Computed values

| formula | space group | functional | result |
|---|---|---|---|
| orthorhombic AlBa3InSn2 | #44 | r2SCAN | 5d-projected local density of states at the Fermi level per eV per barium atom 0.49; 5s-projected local density of states at the Fermi level per eV per indium atom 0.041; 5p-projected local density of states at the Fermi level per eV per indium atom 0.26; 3p-projected local density of states at the Fermi level per eV per aluminum atom 0.26; 5s-projected local density of states at the Fermi level per eV per tin atom 0.006; 5p-projected local density of states at the Fermi level per eV per tin atom 0.16 |
| cubic Cm | #225 | r2SCAN | Fermi-level density of states projected onto Cm 6d orbitals (eV⁻¹ per Cm atom) 0.87; Fermi-level density of states projected onto Cm 5f orbitals (eV⁻¹ per Cm atom) 0.14 |
| orthorhombic AgAu | #51 | r2SCAN | 4d-projected local density of states at the Fermi level per eV per silver atom 0.044; 5d-projected local density of states at the Fermi level per eV per gold atom 0.062 |
| trigonal Au2PtZn7 | #156 | r2SCAN | 5d-projected local density of states at the Fermi level per eV per platinum atom 0.16; 5d-projected local density of states at the Fermi level per eV per gold atom 0.050; 3d-projected local density of states at the Fermi level per eV per zinc atom 0.006 |
| orthorhombic AlLa12Si5 | #71 | r2SCAN | 5d-projected local density of states at the Fermi level per eV per lanthanum atom 0.91; 4f-projected local density of states at the Fermi level per eV per lanthanum atom 0.078; 3p-projected local density of states at the Fermi level per eV per aluminum atom 0.24; 3p-projected local density of states at the Fermi level per eV per silicon atom 0.16 |
| Ta2Ga | I4/mcm | r2SCAN | 5d-projected local density of states at the Fermi level per eV per tantalum atom 0.59; 4s-projected local density of states at the Fermi level per eV per gallium atom 0.005; 4p-projected local density of states at the Fermi level per eV per gallium atom 0.073 |
| hexagonal Ga2LaRu3 | #191 | r2SCAN | 5d-projected local density of states at the Fermi level per eV per lanthanum atom 0.47; 4f-projected local density of states at the Fermi level per eV per lanthanum atom 0.072; 4d-projected local density of states at the Fermi level per eV per ruthenium atom 0.93; 4s-projected local density of states at the Fermi level per eV per gallium atom 0.038; 4p-projected local density of states at the Fermi level per eV per gallium atom 0.27 |
| tetragonal Al2Ru3Zr | #123 | r2SCAN | 4d-projected local density of states at the Fermi level per eV per zirconium atom 0.23; 4d-projected local density of states at the Fermi level per eV per ruthenium atom 0.85; 3p-projected local density of states at the Fermi level per eV per aluminum atom 0.24 |
| hexagonal C2Hf4SSn | #187 | r2SCAN | 5d-projected local density of states at the Fermi level per eV per hafnium atom 0.48; 5s-projected local density of states at the Fermi level per eV per tin atom 0.052; 5p-projected local density of states at the Fermi level per eV per tin atom 0.36; 2p-projected local density of states at the Fermi level per eV per carbon atom 0.070; 3p-projected local density of states at the Fermi level per eV per sulfur atom 0.043 |
| tetragonal As2CaNiPd | #119 | r2SCAN | 3d-projected local density of states at the Fermi level per eV per calcium atom 0.23; 3d-projected local density of states at the Fermi level per eV per nickel atom 0.72; 4d-projected local density of states at the Fermi level per eV per palladium atom 0.28; 4s-projected local density of states at the Fermi level per eV per arsenic atom 0.036; 4p-projected local density of states at the Fermi level per eV per arsenic atom 0.31 |
| orthorhombic AuRhY2 | #38 | r2SCAN | 4d-projected local density of states at the Fermi level per eV per yttrium atom 0.75; 4d-projected local density of states at the Fermi level per eV per rhodium atom 0.26; 5d-projected local density of states at the Fermi level per eV per gold atom 0.054 |
| Mg6IrZn | I4/mmm | r2SCAN | 5d-projected local density of states at the Fermi level per eV per iridium atom 0.33; 3d-projected local density of states at the Fermi level per eV per zinc atom 0.004 |
| tetragonal CuLaPtSn2 | #119 | r2SCAN | 5d-projected local density of states at the Fermi level per eV per lanthanum atom 0.62; 4f-projected local density of states at the Fermi level per eV per lanthanum atom 0.094; 5d-projected local density of states at the Fermi level per eV per platinum atom 0.24; 3d-projected local density of states at the Fermi level per eV per copper atom 0.11; 5s-projected local density of states at the Fermi level per eV per tin atom 0.045; 5p-projected local density of states at the Fermi level per eV per tin atom 0.29 |
| orthorhombic Ru2Sc7Se2 | #44 | r2SCAN | 3d-projected local density of states at the Fermi level per eV per scandium atom 0.79; 4d-projected local density of states at the Fermi level per eV per ruthenium atom 0.32; 4p-projected local density of states at the Fermi level per eV per selenium atom 0.093 |
| cubic FeNiScZr | #216 | r2SCAN | 3d-projected local density of states at the Fermi level per eV per scandium atom 0.28; 4d-projected local density of states at the Fermi level per eV per zirconium atom 0.59; 3d-projected local density of states at the Fermi level per eV per iron atom 0.33; 3d-projected local density of states at the Fermi level per eV per nickel atom 0.23 |
| orthorhombic BeCeH5 | #44 | r2SCAN | 5d-projected local density of states at the Fermi level per eV per cerium atom 0.066; 4f-projected local density of states at the Fermi level per eV per cerium atom 0.37; 1s-projected local density of states at the Fermi level per eV per hydrogen atom 0.004 |
| Mo2Cr21C6 | Fm-3m | r2SCAN | 4d-projected local density of states at the Fermi level per eV per molybdenum atom 0.42; 3d-projected local density of states at the Fermi level per eV per chromium atom 0.79; 2p-projected local density of states at the Fermi level per eV per carbon atom 0.065 |
| Co7Al12 | P-1 | r2SCAN | 3d-projected local density of states at the Fermi level per eV per cobalt atom 0.56; 3p-projected local density of states at the Fermi level per eV per aluminum atom 0.13 |
| monoclinic Al7Mg3Pt4 | #12 | r2SCAN | 5d-projected local density of states at the Fermi level per eV per platinum atom 0.19; 3p-projected local density of states at the Fermi level per eV per aluminum atom 0.35 |
| tetragonal Ga6IrY | #123 | r2SCAN | 4d-projected local density of states at the Fermi level per eV per yttrium atom 0.39; 5d-projected local density of states at the Fermi level per eV per iridium atom 0.30; 4s-projected local density of states at the Fermi level per eV per gallium atom 0.040; 4p-projected local density of states at the Fermi level per eV per gallium atom 0.23 |
| tetragonal CoGaMg2Sr | #123 | r2SCAN | 4d-projected local density of states at the Fermi level per eV per strontium atom 0.80; 3d-projected local density of states at the Fermi level per eV per cobalt atom 0.46; 4s-projected local density of states at the Fermi level per eV per gallium atom 0.013; 4p-projected local density of states at the Fermi level per eV per gallium atom 0.21 |
| IrSn4 | Ccce | r2SCAN | 5d-projected local density of states at the Fermi level per eV per iridium atom 0.19; 5s-projected local density of states at the Fermi level per eV per tin atom 0.057; 5p-projected local density of states at the Fermi level per eV per tin atom 0.29 |
| Tb2Rh3Ge5 | Ibam | r2SCAN | 5d-projected local density of states at the Fermi level per eV per terbium atom 0.49; 4d-projected local density of states at the Fermi level per eV per rhodium atom 0.58; 4s-projected local density of states at the Fermi level per eV per germanium atom 0.043; 4p-projected local density of states at the Fermi level per eV per germanium atom 0.28 |
| orthorhombic Nb2Si6V | #21 | r2SCAN | 4d-projected local density of states at the Fermi level per eV per niobium atom 0.75; 3d-projected local density of states at the Fermi level per eV per vanadium atom 1.26; 3p-projected local density of states at the Fermi level per eV per silicon atom 0.11 |